* tetragonal CaIr₄Zn₈ in #139: r2SCAN 400–700 nm absorption cross section per volume of a sphere in water in the small-particle limit 26 μm²/μm³, 700–1350 nm absorption cross section per volume of a sphere in water in the small-particle limit 6.5 μm²/μm³
* rhombohedral Co₂IrPt in #166: r2SCAN 400–700 nm absorption cross section per volume of a sphere in water in the small-particle limit 11 μm²/μm³, 700–1350 nm absorption cross section per volume of a sphere in water in the small-particle limit 2.8 μm²/μm³
* tetragonal LaPd₂Ge₂ in #129: r2SCAN 400–700 nm absorption cross section per volume of a sphere in water in the small-particle limit 25 μm²/μm³, 700–1350 nm absorption cross section per volume of a sphere in water in the small-particle limit 6.4 μm²/μm³
* tetragonal LaRuGe in #129: r2SCAN 400–700 nm absorption cross section per volume of a sphere in water in the small-particle limit 14 μm²/μm³, 700–1350 nm absorption cross section per volume of a sphere in water in the small-particle limit 5.9 μm²/μm³
* hexagonal MgTi₄GaN₂ in #187: r2SCAN 400–700 nm absorption cross section per volume of a sphere in water in the small-particle limit 16 μm²/μm³, 700–1350 nm absorption cross section per volume of a sphere in water in the small-particle limit 5.8 μm²/μm³
* monoclinic La₄InTe₂Se in #10: r2SCAN+rVV10 400–700 nm absorption cross section per volume of a sphere in water in the small-particle limit 22 μm²/μm³, 700–1350 nm absorption cross section per volume of a sphere in water in the small-particle limit 11 μm²/μm³
* Y2Rh2ZnAl in Ibam: r2SCAN 400–700 nm absorption cross section per volume of a sphere in water in the small-particle limit 18 μm²/μm³, 700–1350 nm absorption cross section per volume of a sphere in water in the small-particle limit 4.9 μm²/μm³
* Zr3Co in Pnma: r2SCAN 400–700 nm absorption cross section per volume of a sphere in water in the small-particle limit 13 μm²/μm³, 700–1350 nm absorption cross section per volume of a sphere in water in the small-particle limit 4.1 μm²/μm³